Calculated properties

DFT-r2SCAN gives interfacial Mo in the Rh(111)/bcc-Ta(110) coincidence-lattice supercell (one solute atom per 0.75 nm², matched at 6:5 surface cells, rotated by 19.5°, Ta strained by -0.4% and -2.4%) (remark: not checked against measurements; an idealized interface, with no sites tried inside the Ta; the host has moments that may be an artifact; the conductor would break within itself first) an E(solute on Ta fracture surface) − E(substitutional solute in bulk Rh) of 2.24 eV.